* a single Cu adatom at a close-packed step of Ta(110): r2SCAN+rVV10 (remark: this method missed its lab check on barriers; the slab's magnetism may be an artefact) hopping activation energy along the base of the step 0.387 eV
* Ru monomer at an A step, the kind with square microfacets, on Ru(0001): r2SCAN+rVV10 (remark: this method missed its lab check on barriers; the slab's magnetism may be an artefact) hopping activation energy along the base of the step 1.007 eV, step-down diffusion barrier via the hopping mechanism, relative to the upper-edge site 0.948 eV, step-edge exchange barrier for downward transport, referenced to the adatom at the upper edge 0.488 eV
* single Rh adatom at an A-type step on Rh(111) with 50% Ti in the edge row, at every other site: r2SCAN+rVV10 (remark: this method missed its lab check on barriers; the program warned about an electronic state; the slab's magnetism may be an artefact; the added element's arrangement is assumed) hopping activation energy along the base of the step 0.853 eV